Ti4Mo3Rh (Pmmm); r2SCAN; resistivity ρ at 300 K 30.3 micro-ohm cm
tetragonal Ir2PdAl3 (P4/mmm, #123), at the lattice parameters of Ir2PdGa3; PBEsol; resistivity ρ at 300 K 6.7 micro-ohm cm
Sc6Al2BO (Fm-3m); PBEsol; resistivity ρ at 300 K 26.6 micro-ohm cm
LaGe2 (I41/amd), on the lattice of LaSi2; PBEsol; resistivity ρ at 300 K 33.7 micro-ohm cm; vs observed: unstrained LaGe2 (phase not stated): resistivity 87 μΩ cm (298 K)
tetragonal Ti2CoAl8 (P4/mmm, #123), at the lattice parameters of Zr2CoAl8; r2SCAN; resistivity ρ at 300 K 24.0 micro-ohm cm
monoclinic MoTa2VC2 (Pm, #6); r2SCAN; resistivity ρ at 300 K 23.1 micro-ohm cm
hexagonal Ti3C2As (P63/mmc, #194); r2SCAN; resistivity ρ at 300 K 50.1 micro-ohm cm
SrRh2GeP (I4mm); PBEsol; resistivity ρ at 300 K 29.2 micro-ohm cm
rhombohedral Ta2W3Nb2 (R-3m, #166); PBEsol; resistivity ρ at 300 K 8.1 micro-ohm cm
Zr2AlC MAX phase; PBEsol; resistivity ρ at 300 K 19.4 micro-ohm cm
WV3N4 (Pmm2), on the lattice of WMo3N4; PBEsol; resistivity ρ at 300 K 21.6 micro-ohm cm
orthorhombic VPd2 (Immm, #71); r2SCAN; resistivity ρ at 300 K 16.1 micro-ohm cm